Computed values

[HISS] AuAsTe (space group Pca21), sheet, 2 layers: electron affinity χ = 4.15 eV
[MVS] IrBiS (space group Pca21), (100) surface, 12.3 Å film: electron affinity χ = 4.34 eV
[LDA] CdZn2S2Se(11-20) surface (space group R3m), 9.8 Å film: electron affinity χ = 4.36 eV
[HSE06] HgGa2Se2 (space group C2/m), (010) surface, 9.3 Å film: electron affinity χ = 3.87 eV
[r2SCAN+D3(BJ)] SrS2O6 (space group R3), two-dimensional structure, 2 layers: electron affinity χ = 2.07 eV
[HSE12s] Ag2RuBr6, neutral Ag vacancy in a sheet, 36-atom cell (remark: doubtful): electron affinity χ = 6.74 eV
[sX-LDA] RbAgS3, slab cut parallel to the (001) plane, about 10 Å thick (on the ordered crystal's own axes), with O for the outermost S: electron affinity χ = 3.03 eV
[r2SCAN+SOC] Cs2PoCl2Br4 (space group I4/mmm), (101) surface, 12.5 Å film: electron affinity χ = 4.24 eV
[rVV10] GeO (space group Pca2_1), two-dimensional structure, 2 layers: electron affinity χ = 2.95 eV
[HISS] InAuZrTe3(010) surface (space group P2_1/m), 8.1 Å film: electron affinity χ = 4.30 eV
[PBEsol] K2AgVS4(010) surface (space group Fddd), 16.1 Å film: electron affinity χ = 4.09 eV
[PBEsol+D3] Al6AsSb5(100) surface (space group C2), 12.9 Å film: electron affinity χ = 4.22 eV